Computed values

An indium–lanthanum defect pair (In$_{\mathrm{Hf}}$–La$_{\mathrm{Hf}}$) in m-HfO$_{2}$ (charge -1, spin 1/2, about C1 symmetry, nucleus: O with 1 Hf at 2.06 Å, 1 In at 2.08 Å, 1 O at 2.12 Å and 1 La at 2.35 Å, 2.12 Å from the atom with the most spin) was studied in r²SCAN on HSE06 geometries (remark: this charge is never the stable one), where its quadrupole coupling eQVzz/h of ¹⁷O equals -6.66 MHz and its net spin on the atom (in its Voronoi cell) equals 0.447 electrons.
Within r²SCAN on HSE06 geometries, a chlorine–oxygen defect pair (Cl$_{\mathrm{O}}$–O$_{\mathrm{i}}$) in corundum (Al$_{2}$O$_{3}$) (charge 0, spin 1/2, about C1 symmetry, nucleus: O with 4 Al at 1.82 to 2.02 Å, 3.95 Å from the atom with the most spin) (remark: this charge is never the stable one) is found to have a quadrupole coupling eQVzz/h of ¹⁷O of 2.13 MHz and a net spin on the atom (in its Voronoi cell) of 0.039 electrons.
Within r²SCAN on HSE06 geometries, a titanium–oxygen defect pair (Ti$_{\mathrm{Zr}}$–O$_{\mathrm{i}}$) in monoclinic ZrO$_{2}$ in P2$_{1}$/c, No. 14 (charge +1, spin 1/2, about C1 symmetry, nucleus: O with 2 Zr at 2.06 to 2.08 Å and 1 Ti at 2.10 Å, 3.2 Å from the atom with the most spin) (remark: the sign means little, as η is near 1) is found to have a quadrupole coupling eQVzz/h of ¹⁷O of -1.61 MHz.